Simulation summary

DFT-PBEsol predicts that diffusion of the Al vacancy along the metastable form of the Σ5 (310)[001] symmetric tilt grain boundary in θ-CuAl2 (remark: not checked against measurements; metastable, as the host can rebuild around the defect) has a ΔE_seg (reference: same defect in bulk CuAl2, negative = segregation favored) of -1.09 eV.